{"formula": "Pt42Ti18O", "sg": "#12", "case": "spin-restricted", "xc": "r2SCAN", "heat of formation [eV/atom]": -0.84}
{"formula": "Cu12Ga3Ge", "sg": "Pmm2", "xc": "r2SCAN", "heat of formation [eV/atom]": -0.07}
{"formula": "CdYCsSe3", "sg": "#63", "xc": "r2SCAN", "heat of formation [eV/atom]": -1.61}
{"formula": "Ti4MoTe4", "sg": "I4/m", "xc": "r2SCAN", "heat of formation [eV/atom]": -0.74}
{"formula": "Ga3ZnON3", "sg": "#156", "xc": "r2SCAN+rVV10", "heat of formation [eV/atom]": -0.95}
{"formula": "ordered CdSn0.5Si0.5P2", "sg": "#82", "xc": "r2SCAN+rVV10", "heat of formation [eV/atom]": -0.22}
{"formula": "SrFe2(PO4)2", "sg": "P21/c", "xc": "r2SCAN+U", "heat of formation [eV/atom]": -2.53}
{"formula": "Ir3Si2", "sg": "#187", "xc": "r2SCAN", "heat of formation [eV/atom]": -0.18}